First-principles data

Within r²SCAN+SOC, the (100) surface of Pd5Sn in C2/m (16.5 Å film) (remark: doubtful: it includes the strain energy of another functional's geometry) is found to have a surface energy of 1.6 J/m².